Compound & Symmetry & Functional & Volume [Å³/atom] \\
\hline
MgTaPt$_2$ & Fm$\bar{3}$m, No. 225 & DFT (PBEsol) & 16 \\